Calculated properties

OFR2 gives CdZn$_3$S$_3$Te in Cm, no. 8 an E$_{form}$ of -0.68 eV/atom.

PBEsol predicts that Sc$_3$AlC in P6$_3$/mmc, no. 194 has an E$_{form}$ of -0.52 eV/atom.

vdW-DF predicts that In$_3$GaSb$_2$As$_2$ in P3m1, no. 156 has an E$_{form}$ of -0.16 eV/atom.

rMS-RPBEl predicts that Mg$_2$PtRhCu$_4$ in I4/mmm, no. 139 has an E$_{form}$ of -0.27 eV/atom.

r²SCAN gives Na2AcYTe3S in Pm an E$_{form}$ of -1.71 eV/atom.

SCAN+rVV10 predicts that SnTe2 in I4/mmm has an E$_{form}$ of -0.08 eV/atom.

r²SCAN gives ScZr4TiSi4 in P4/m an E$_{form}$ of -0.89 eV/atom.

HSE06 gives WTa$_3$Se$_4$Te$_4$ in P3m1, no. 156 (remark: doubtful: it includes the strain energy of another functional's geometry) an E$_{form}$ of -0.55 eV/atom.

r2SCAN+D3(BJ) predicts that ZrSnTi$_2$Te$_8$ in C2/m, no. 12 has an E$_{form}$ of -0.67 eV/atom.

optB86b-vdW gives AgGeSiAsP$_2$ in P1, no. 1 (remark: doubtful: it includes the strain energy of another functional's geometry) an E$_{form}$ of 0.01 eV/atom.

SevenNet-l3i5 (machine-learned potential) gives Sm$_2$SbO$_2$ in I4/mmm, no. 139 an E$_{form}$ of -2.65 eV/atom.

SevenNet-l3i5 (machine-learned potential) gives Ge$_2$As$_2$O in Cmc2$_1$, no. 36 an E$_{form}$ of -0.35 eV/atom.